Fe3Ni (P4/mmm) by DFT (r2SCAN) => mean atomic volume 11.6 Å³/atom